First-principles data

h-boron nitride (P6_3/mmc), Mg_B–V_N complex, at the measured lattice, charge +1, spin 1/2, about Cs symmetry, nucleus: B with 3 N at 1.42 to 1.44 Å, 1.42 Å from the atom with the most spin, mean of 2 alike
functional: HSE06
e²qQ/h for ¹¹B: 3.78 MHz
nuclear quadrupole coupling asymmetry η: 0.09
site spin magnetisation (Voronoi-cell integration): 0.001 electrons
s-orbital spin population in the atom's PAW sphere: -0.002 electrons
p contribution to the site's PAW-sphere spin magnetisation: -0.004 electrons